Computed values

formula	space group	case	theory	remark	E_form [eV]
ordered Cd0.5Zn0.5In2O4	R3m	neutral zinc vacancy defect (Vac_Zn), 56-atom simulation cell, with respect to the elemental phases	PBEsol	-	5.5
CdZn2S3 (cadmium zinc sulfide)	Cm	neutral sulfur vacancy defect (Vac_S) (site 6 of 6), 36-atom simulation cell, with respect to the elemental phases	PBEsol	-	2.1
BaPdP (barium palladium phosphide)	P-6m2	neutral phosphorus vacancy defect (Vac_P), 24-atom simulation cell, with respect to the elemental phases	WC	doubtful: it includes the strain energy of another functional's geometry	2.5
Ti3Nb3C2N4	Pm	neutral carbon vacancy defect (Vac_C) (next to 4 Nb and 2 Ti), 24-atom simulation cell, with respect to the elemental phases	PBEsol	-	0.4
CsRbPtC2 (cesium rubidium platinum carbide)	P3m1	neutral carbon interstitial (C_i), 30-atom simulation cell, with respect to the elemental phases	r²SCAN+rVV10	doubtful	2.8
YScGe2	Pmc21	neutral Ge vacancy (next to 2 Ge, 3 Sc and 4 Y), 32-atom cell, from the pure elements	PET-OMat-S (machine-learned potential)	-	2.1
Rb2LaBiS4 (rubidium lanthanum bismuth sulfide)	P2/m	neutral bismuth on the lanthanum site (Bi_La), 32-atom simulation cell, with respect to the elemental phases	r²SCAN	-	5.1
MgIr3	I4/mmm	neutral Mg vacancy, 32-atom cell, Ir-rich	HSE06	doubtful: it includes the strain energy of another functional's geometry	2.4
H8CdC4N6S4	P-1	neutral carbon vacancy defect (Vac_C) (2-fold site), 46-atom simulation cell, with respect to the elemental phases	SCAN+rVV10	doubtful: it includes the strain energy of another functional's geometry	1.7
Cd3Se2Te	I-4m2	neutral interstitial oxygen atom (O_i), 30-atom simulation cell, with respect to the elemental phases	r²SCAN	-	0.1
LiSb3O8	P21/c	neutral O vacancy (site 1 of 4), 48-atom cell, from the pure elements	r²SCAN+D3(BJ)	-	3.6
Ti-Cu-Al compound TiCu2Al3	Pm	neutral copper vacancy defect (Vac_Cu) (11-fold site), 24-atom simulation cell, with respect to the elemental phases	HSE06	doubtful: it includes the strain energy of another functional's geometry	1.5
TaNbO5 (tantalum niobium oxide)	Cc	neutral oxygen vacancy defect (Vac_O) (site 5 of 5), 28-atom simulation cell, with respect to the elemental phases	WC	doubtful: it includes the strain energy of another functional's geometry	5.0
Al2AsBi	I-42d	neutral arsenic on the aluminum site (As_Al), 32-atom simulation cell, with respect to the elemental phases	PBEsol	-	1.5
Sr3Pd2As3 (strontium palladium arsenide)	P21/m	neutral palladium vacancy defect (Vac_Pd), 32-atom simulation cell, with respect to the elemental phases	OFR2	doubtful: it includes the strain energy of another functional's geometry	0.9
Ti2TaB6	P-31m	neutral Ta vacancy, 54-atom cell, from the pure elements	optB88-vdW	doubtful: it includes the strain energy of another functional's geometry	2.7
Ba-Mg-Ag-Ga compound BaMgAgGa	R3m	neutral magnesium on the silver site (Mg_Ag), 32-atom simulation cell, with respect to the elemental phases	MACE-MPA-0 (machine-learned potential)	-	0.5
ordered Sc0.5In0.5N	P1	neutral scandium interstitial (Sc_i), 24-atom simulation cell, with respect to the elemental phases	HSE06	doubtful: it includes the strain energy of another functional's geometry	2.5
Ti4C2AsSe	P-6m2	neutral carbon vacancy defect (Vac_C), 32-atom simulation cell, with respect to the elemental phases	PET-OMAD-S (machine-learned potential)	-	2.7
MgZn3Sn2O8	Imm2	neutral Zn vacancy (6-fold site), 28-atom cell, from the pure elements	LDA	doubtful: it includes the strain energy of another functional's geometry	6.2
Ti-Cu-Al compound TiCuAl	P-6m2	neutral copper on the aluminum site (Cu_Al), 36-atom simulation cell, with respect to the elemental phases	SOGGA11	doubtful: it includes the strain energy of another functional's geometry	0.9
Ta-Mo-Co-Al compound TaMoCo5Al	Amm2	neutral cobalt on the molybdenum site (Co_Mo), 32-atom simulation cell, with respect to the elemental phases	HSE06	doubtful: it includes the strain energy of another functional's geometry	-9.5
ordered Ta0.875Nb0.125C	P2/m	neutral carbon vacancy defect (Vac_C) (site 3 of 4), 32-atom simulation cell, with respect to the elemental phases	PET-OMat-S (machine-learned potential)	-	0.2
Cs2NaNbOF5	I4mm	neutral sodium interstitial (Na_i), 30-atom simulation cell, with respect to the elemental phases	LDA	doubtful: it includes the strain energy of another functional's geometry	1.4